Computed values

Rb2NiFeCl6 (P4/mmm) was studied in r2SCAN+U+rVV10 fit to orders, mean field, where its mean-field Néel temperature T_N from energy mapping equals 390 K. Within DFT (r2SCAN), Tl9CeTe6 (I4/m) is found to have a calculated minimum direct band gap of 0.77 eV. Within hybrid DFT (HSE06), BaAl<sub>2</sub>SiS<sub>6</sub> (Cc, #9) is found to have a calculated bandgap energy of 4.1 eV. CsMo<sub>3</sub>O<sub>8</sub> (P-3m1, #164) was studied in hybrid DFT (HSE06), where its calculated bandgap energy equals 1.8 eV. Within r2SCAN+rVV10, CaSnF6 (R-3) is found to have a calculated minimum direct band gap of 6.63 eV. Within hybrid DFT (HSE06), Bi<sub>2</sub>Se<sub>2</sub>S (Pnma, #62) is found to have a calculated minimum direct band gap of 1.72 eV. Within r2SCAN+U, NiAs-type MnO is found to have a maximum local moment m<sub>max</sub> of 4.20 μB, a magnetization of 0.00 T and a FM stabilisation energy against the most favourable competing order of -135 meV per magnetic atom. Experiment gives MnO (Fm-3m) an ordered moment of 4.58 μB (for Mn). Rb<sub>2</sub>CuAs (Cmcm, #63) was studied in DFT-PBE, where its formation energy per atom equals -0.3 eV/atom.